Computed values

crystal & symmetry & method & result \\
\hline
C₁₈H₁₂Br₂S₄ & P2₁/c & r2SCAN+rVV10 & band centre from the valence band top (filled shells, Br 4p) -3.91 eV \\
K₂ScF₅ & C2/m & r²SCAN & field gradient Vzz (Sc) -1.41 ×10²¹ V/m²; field gradient's asymmetry (Sc) 0.92; quadrupole coupling size (Sc) 7.52 MHz; highest NQR line (Sc) 1.46 MHz \\
SnGeF6 & C2/c & r²SCAN & distance to the next valence band 0.00 eV \\
Cs₃YAc₂O₆ & C2/m & r²SCAN & electron effective mass 0.55 m_e \\
Ba₃Sb₂O₈ & R3̄m & r²SCAN & mean Bader charge (Ba) 1.65 e; mean Bader charge (Sb) 2.78 e; mean Bader charge (O) -1.31 e \\
CsAsP₂O₈ & P3̄ & r²SCAN & theoretical band gap 4.22 eV \\
Cs₂PbNiCl₆ & Fm3̄m & r2SCAN+U+rVV10 & volume 28.8 Å³/atom \\
Ca₂MgCu₄Si₃ & P4̄m2 & r²SCAN & plasma frequency 5.19 eV; rms Fermi velocity 6.74 ×10⁵ m/s; resistivity times mean free path 13.1 ×10⁻¹⁶ Ω m²; lowest plasma frequency 5.14 eV; highest plasma frequency 5.29 eV; resistivity times mean free path along best axis 13.0 ×10⁻¹⁶ Ω m² \\
SrPd3P & P4mm & r²SCAN & volume 18.9 Å³/atom \\
La3CoSi3 & C2/m & HSE & theoretical band gap 0.00 eV \\
C₃₁H₂₆N₂O₄S₂ & P1 & r2SCAN+rVV10 & mean Bader charge (C) 0.18 e; mean Bader charge (H) 0.04 e; mean Bader charge (O) -1.20 e; mean Bader charge (N) -1.29 e; mean Bader charge (S) 0.36 e \\
BaAg₂VSeS₃ & P1 & r²SCAN & elastic constant (C44) 15.4 GPa; elastic constant (C55) 13.9 GPa; elastic constant (C66) 19.1 GPa; elastic constant (C14) 5.5 GPa; elastic constant (C15) -4.4 GPa; elastic constant (C16) -4.7 GPa \\